DFT results

When Bi2OS2 (P4/nmm) (-0.75% biaxial strain in the (001) plane) is calculated with rev-vdW-DF2, the atomic volume is 21.8 Å^3/atom.